Simulation summary

1. scheelite-type ReAgO$_4$: HSE06 hybrid DFT calculated bandgap 3.4 eV
2. Mo$_7$RhBa$_{24}$O$_{48}$ [P$\bar{1}$, triclinic]: r2SCAN meta-GGA calculated bandgap 0.8 eV
3. Zr$_2$O(110) surface [Pbcn, orthorhombic]: r2SCAN meta-GGA surface energy 1.8 J m⁻²
4. Au2WO4 [P-1]: HSE06 hybrid DFT calculated bandgap 1.9 eV
5. Zn$_3$Rb$_2$SiAs$_4$ [Ibam, orthorhombic]: r2SCAN+rVV10 bulk elastic modulus 36 GPa
6. ScAsTe [Pnma, orthorhombic]: r2SCAN meta-GGA heat of formation -1.1 eV/atom
7. CrTiO4 [Cmmm]: r2SCAN+U maximum magnetic moment on an individual atom 1.94 μB, magnetisation μ$_{0M}$ 0.39 T, absolute DOS spin polarization at E$_F$ 100 %, energy change from FM to the most stable non-FM ordering 28 meV per magnetic atom
8. ZrCs$_2$As$_2$ [Ibam, orthorhombic]: r2SCAN meta-GGA shear elastic modulus 5 GPa, Young modulus 15 GPa